DFT results

Formula  Space group  Theory  Formation energy [eV atom⁻¹]
SrAg$_6$As$_2$  P4/mmm  DFT-r2SCAN  -0.3
Ba$_2$ScZrSn$_2$  P-4m2  r2SCAN+rVV10  -0.6